{"formula": "amorphous In-Ga-Zn oxide (In:Ga:Zn = 1:1:2)", "case": "In atom (with a share of the trapped electrons; neighbours O at 2.16, 2.19 and 2.20 Å; nearest metal Zn at 2.75 Å; 3.31 Å from the defect) at interstitial H (charge -1; as a hydroxyl; nearest metals Zn at 2.4 Å, Zn at 2.5 Å, Zn at 2.6 Å, In at 2.8 Å and Zn at 3.1 Å)", "xc": "HSE06 on r2SCAN geometries", "remark": "such values missed their lab check, which had only other elements; a learned potential made the glass; it may ionize in a larger cell; metals trap two of the electrons, and in HSE06 such forms are almost never as stable as charge +1", "quadrupole coupling constant C_Q of ¹¹⁵In [MHz]": -248, "electric field gradient asymmetry parameter": 0.82}
{"formula": "amorphous InGaZnO4 generated with a cooling rate of 3 K/ps", "case": "In atom (bonded to 5 O; 3.74 Å from the defect) at an O vacancy holding one H (charge +1; as H on metal; the missing O was bonded to 3 Ga; nearest metals Ga at 1.6 Å, Ga at 2.1 Å, Ga at 2.7 Å, Ga at 2.8 Å and In at 3.3 Å)", "xc": "LAK on r2SCAN geometries", "remark": "such values missed their lab check, which had only other elements; a learned potential made the glass; includes a lasting rearrangement of the glass", "quadrupole coupling constant C_Q of ¹¹⁵In [MHz]": -240}
{"formula": "amorphous-phase In2O3", "case": "In atom (bonded to 6 O at 2.10 to 2.59 Å), defect-free, melt-quenched sample 3", "xc": "HSE06 on r2SCAN geometries", "remark": "such values missed their lab check, which had only other elements; a learned potential made the glass", "quadrupole coupling constant C_Q of ¹¹⁵In [MHz]": -273}
{"formula": "a-In–Ga–Zn–O with cation ratio In:Ga:Zn = 5:1:6", "case": "In atom (bonded to 4 O at 1.99 to 2.09 Å), defect-free, melt-quenched sample 3", "xc": "HSE06 on r2SCAN geometries", "remark": "such values missed their lab check, which had only other elements; a learned potential made the glass", "quadrupole coupling constant C_Q of ¹¹⁵In [MHz]": 340}